According to PBEsol, Na$_{3}$LiB$_{4}$C$_{4}$ (space group #187) (remark: doubtful: the cell and its end members may not have kept one structure) has an energy of mixing ΔE$_{mix}$ (reference states: NaBC and LiBC, both in space group P$\bar{6}$m2) of 25.05 meV/atom.